Simulation summary

- tetragonal intermetallic Sc₃Co₂Ga (P4/mmm), -3.6% uniaxial strain along [001], other dimensions held: DFT-r2SCAN mean distance to the nearest neighbour 2.715 Å, shortest distance from Ga to its first shell of neighbours 2.849 Å, longest distance from Ga to its first shell of neighbours 3.197 Å
- RbK3Na2As2 (P3m1), -3% uniaxial strain along [11-20], other dimensions held: DFT-HSE06 mean distance to the nearest neighbour 3.258 Å, shortest distance from As to its first shell of neighbours 3.018 Å, longest distance from As to its first shell of neighbours 3.113 Å
- cubic ordered In₀.₂₅Ga₀.₇₅N (P4̄3m), +2% uniaxial strain along [110], other dimensions held: DFT-r2SCAN mean distance to the nearest neighbour 1.997 Å, shortest distance from Ga to its first shell of neighbours 1.977 Å, longest distance from Ga to its first shell of neighbours 1.991 Å
- Ag3Pt4Zn (I4/mmm), on the lattice of Mg3Pt4Zn: DFT-r2SCAN mean distance to the nearest neighbour 2.693 Å, mean distance from the Ag site to its 12 nearest neighbours 2.799 Å
- rhombohedral cadmium cyanamide (R3̄m), +1.5% uniaxial strain along [1-100], other dimensions held: DFT-PBEsol mean distance to the nearest neighbour 1.519 Å, shortest distance from N to its first shell of neighbours 1.237 Å, longest distance from N to its first shell of neighbours 1.237 Å
- rhombohedral MgB₂GeO₆ (R3̄), +4.5% biaxial strain in the (11-20) plane, other dimensions held: DFT-r2SCAN mean distance to the nearest neighbour 1.516 Å, shortest distance from B to its first shell of neighbours 1.382 Å, longest distance from B to its first shell of neighbours 1.393 Å
- Mg2GeO4 (Fd-3m), +2% biaxial strain in the (001) plane, other dimensions held: DFT-r2SCAN mean distance to the nearest neighbour 1.877 Å, shortest distance from Ge to its first shell of neighbours 1.798 Å, longest distance from Ge to its first shell of neighbours 1.798 Å
- tetragonal cobalt chromium selenide Co₂CrSe₄ (P4̄2m), on the lattice of Co2CrS4: rVV10 mean distance to the nearest neighbour 2.283 Å, mean distance from the Se site to its 3 nearest neighbours 2.286 Å
- monoclinic lanthanum yttrium iron silicide La₂YFe₃Si₆ (C2/m), +2.25% shear strain between [100] and [010]: DFT-r2SCAN mean distance to the nearest neighbour 2.492 Å, shortest distance from Y to its first shell of neighbours 3.021 Å, longest distance from Y to its first shell of neighbours 3.491 Å
- orthorhombic BaZnTe₂O₇ (Ama2), -3% biaxial strain in the (001) plane, other dimensions held: DFT-HSE06 mean distance to the nearest neighbour 1.967 Å, shortest distance from Ba to its first shell of neighbours 2.740 Å, longest distance from Ba to its first shell of neighbours 2.922 Å
- orthorhombic vanadium titanium oxide V₂TiO₅ (Cmcm), on the lattice of Al2TiO5: DFT-r2SCAN mean distance to the nearest neighbour 1.858 Å, mean distance from the V site to its 6 nearest neighbours 1.936 Å
- rhombohedral zirconium bismuth antimonide Zr₂BiSb (R3m), -2.25% uniaxial strain along [0001], other dimensions held: DFT-r2SCAN mean distance to the nearest neighbour 2.886 Å, shortest distance from Zr to its first shell of neighbours 2.836 Å, longest distance from Zr to its first shell of neighbours 3.038 Å